Calculated properties

At the dielectric-dependent r2SCAN hybrid on r2SCAN geometries level, Mg on an interstitial site at the Shockley partial with a 30° angle between Burgers vector and dislocation line in Si (Fd-3m) (Burgers vector 1/6⟨112⟩, line along ⟨110⟩, glide plane (111), core structure: glide set, with its core atoms paired along the line, one defect per 15.4 Å of line) (remark: the same calculation in r2SCAN missed its lab check) shows a defect–dislocation binding energy at midgap EF, q = +1 at the core and q = +2 in the bulk, positive for attraction of 1.03 eV.

According to HSE06 (relaxed in HSE06), interstitial O in amorphous Ga-Zn oxide (Ga:Zn = 1:1) (at a site where it rests at charge 0 as a peroxide ion, with O bonded to Ga at 1.94 Å, Zn at 2.05 Å, Zn at 2.06 Å, and O bonded to Zn at 1.95 Å, Zn at 2.33 Å, Zn at 2.41 Å) (remark: a learned potential made the glass; not checked against measurements, and a related check on crystals missed; one site in one model) has an effective correlation energy U of -0.47 eV.

At the r2SCAN+rVV10 level, the etch step *TiF3 + HF(g) → *TiF3-F + H (on 1 O) (HF splitting its H-F bond; once the site has reacted with 3 HF) on unmodified anatase TiO₂(101) (surface area of 1.16 nm² per cell) shows a titanium-fluorine distance in the transition-state geometry, for the bond that forms of 2.87 Å, an interatomic F-H distance in the activated complex (bond cleaved by the reaction) of 0.97 Å and an ω_imag at the TS, lower bound on its absolute value of 83 cm-1.

According to r2SCAN with semicore states, an O atom (bonded to 2 In and 1 Ga at 1.85 to 2.24 Å) in InGaZnO₄ with an amorphous structure (quenched structure 2, no defects) (remark: such values missed their lab check; a learned potential made the glass) has a C_Q (e²qQ/h) of ¹⁷O of 5.29 MHz.

At the detailed balance with unit sticking on rev-vdW-DF2 level, TiCl₃ on the Si-terminated C49-TiSi₂(021) surface (a < c < b) (remark: this method missed its lab check on binding energies; the surface itself rearranges) shows a log10 of the desorption rate constant in s⁻¹ at 200 °C of -7.1, a log10 of the desorption rate constant in s⁻¹ at 300 °C of -2.7 and a log10 of the desorption rate constant in s⁻¹ at 400 °C of 0.3.

According to rev-vdW-DF2//r2SCAN+rVV10, the reaction BuCN → C5H8N* + H* (by C-H scission, on the surface's metal atoms; BuCN = pentanenitrile) on pristine TiN(100) (A = 1.16 nm² per cell) (remark: r2SCAN+rVV10 missed its lab check on barriers) has a surface reaction barrier starting from the adsorbed state of 1.42 eV and a transition-state energy relative to the separated reactants of 0.50 eV.

According to HSE06//r2SCAN+rVV10, fluorinated monoclinic HfO2(001), with 7.6 bridging F per nm² (surface area of 1.05 nm² per cell) has a highest occupied energy level of the slab with respect to vacuum of -8.86 eV and an E_LUMO − E_vac of the slab of -2.90 eV.

According to hybrid DFT (HSE06), Gd-doped polar orthorhombic ZrO₂ (Pca2₁) with Gd on 12.5% of cation sites and charge-compensating vacancies on 3.12% of O sites (σ = 0, single SQS configuration, Zr₂₈Gd₄O₆₂) (remark: not checked against measurements; a more distorted form of the stress-free polar phase is lower) has an orientationally averaged ε∞ of 4.52.